DFT results

| Formula | Symmetry | Case | Functional | Result |
|---|---|---|---|---|
| rhombohedral TiZrC | R-3m | - | PBEsol+DMFT | largest lasting moment of a d shell in the paramagnet 0.105 μB; largest instantaneous moment of a d shell 1.557 μB |
| RhSn2 | Fm-3m | - | PBEsol+DMFT | largest lasting moment of a d shell in the paramagnet 0.000 μB; largest instantaneous moment of a d shell 1.107 μB; mass enhancement of the quasiparticles 1.029 |
| cubic NiZrF6 | Fm-3m | - | PBEsol+DMFT | largest lasting moment of a d shell in the paramagnet 1.932 μB; largest instantaneous moment of a d shell 1.950 μB |
| cubic Zr3NbO8 | P-43m | - | PBEsol+DMFT | largest lasting moment of a d shell in the paramagnet 0.892 μB; largest instantaneous moment of a d shell 1.485 μB |
| TiIr2Ga | P4/mmm | - | PBEsol+DMFT | largest lasting moment of a d shell in the paramagnet 0.121 μB; largest instantaneous moment of a d shell 1.530 μB; mass enhancement of the quasiparticles 1.083 |
| hexagonal MoSe3 | P6322 | - | PBEsol+DMFT | largest lasting moment of a d shell in the paramagnet 0.154 μB; largest instantaneous moment of a d shell 1.807 μB; mass enhancement of the quasiparticles 1.074 |
| orthorhombic W2MoPt | Pmmm | - | PBEsol+DMFT | largest lasting moment of a d shell in the paramagnet 0.110 μB; largest instantaneous moment of a d shell 1.737 μB; mass enhancement of the quasiparticles 1.035 |
| tetragonal Co2NiAl3 | P4/mmm | - | PBEsol+DMFT | largest lasting moment of a d shell in the paramagnet 0.214 μB; largest instantaneous moment of a d shell 1.322 μB; mass enhancement of the quasiparticles 1.404 |
| trigonal V2PdAuS4 | P-3m1 | - | PBEsol+DMFT | largest lasting moment of a d shell in the paramagnet 0.217 μB; largest instantaneous moment of a d shell 1.815 μB; mass enhancement of the quasiparticles 1.323 |
| orthorhombic Pt2Cu3Ni3 | Fmmm | - | PBEsol+DMFT | largest lasting moment of a d shell in the paramagnet 0.408 μB; largest instantaneous moment of a d shell 1.042 μB; mass enhancement of the quasiparticles 1.946 |
| orthorhombic Fe3Zn | Cmmm | - | PBEsol+DMFT | largest lasting moment of a d shell in the paramagnet 1.205 μB; largest instantaneous moment of a d shell 2.085 μB; mass enhancement of the quasiparticles 2.685 |
| fluorite-type CoSi2 | - | - | PBEsol+DMFT | largest lasting moment of a d shell in the paramagnet 0.033 μB; largest instantaneous moment of a d shell 1.273 μB; mass enhancement of the quasiparticles 1.107 |
| orthorhombic AgRhF4 | Cmmm | - | PBEsol+DMFT | largest lasting moment of a d shell in the paramagnet 0.014 μB; largest instantaneous moment of a d shell 0.803 μB |
| B19 VPt | - | - | PBEsol+DMFT | largest lasting moment of a d shell in the paramagnet 0.494 μB; largest instantaneous moment of a d shell 1.973 μB; mass enhancement of the quasiparticles 1.500 |
| orthorhombic TaNbAsP | Pmm2 | -3% biaxial strain in the (001) plane | PBEsol+DMFT | largest lasting moment of a d shell in the paramagnet 0.056 μB; largest instantaneous moment of a d shell 1.722 μB; mass enhancement of the quasiparticles 1.045 |
| tetragonal TiFe3Al2 | P4/mmm | - | PBEsol+DMFT | largest lasting moment of a d shell in the paramagnet 0.809 μB; largest instantaneous moment of a d shell 1.809 μB; mass enhancement of the quasiparticles 1.722 |
| tetragonal Sr2CuO4 | I4/mmm | at 16 GPa | PBEsol+DMFT | largest lasting moment of a d shell in the paramagnet 0.052 μB; largest instantaneous moment of a d shell 0.946 μB; mass enhancement of the quasiparticles 1.095 |
| hexagonal WMoS4 | P-6m2 | - | PBEsol+DMFT | largest lasting moment of a d shell in the paramagnet 0.000 μB; largest instantaneous moment of a d shell 1.725 μB |
| rhombohedral PbSc2RuO6 | R3 | +2% biaxial strain in the (0001) plane, other dimensions held | PBEsol+DMFT | largest lasting moment of a d shell in the paramagnet 1.742 μB; largest instantaneous moment of a d shell 2.086 μB |
| orthorhombic K3VS2Se2 | Cmm2 | - | PBEsol+DMFT | largest lasting moment of a d shell in the paramagnet 0.065 μB; largest instantaneous moment of a d shell 1.704 μB |
| monoclinic Ba2MnH7 | Cm | - | PBEsol+DMFT | largest lasting moment of a d shell in the paramagnet 0.055 μB; largest instantaneous moment of a d shell 1.483 μB |
| orthorhombic TaNbGe | Fmmm | - | PBEsol+DMFT | largest lasting moment of a d shell in the paramagnet 0.094 μB; largest instantaneous moment of a d shell 1.731 μB; mass enhancement of the quasiparticles 1.058 |
| tetragonal HfRu2Si2 | I4/mmm | - | PBEsol+DMFT | largest lasting moment of a d shell in the paramagnet 0.000 μB; largest instantaneous moment of a d shell 1.411 μB; mass enhancement of the quasiparticles 1.062 |
| tetragonal Sc3RuCu2 | P4/mmm | - | PBEsol+DMFT | largest lasting moment of a d shell in the paramagnet 0.000 μB; largest instantaneous moment of a d shell 1.427 μB; mass enhancement of the quasiparticles 1.012 |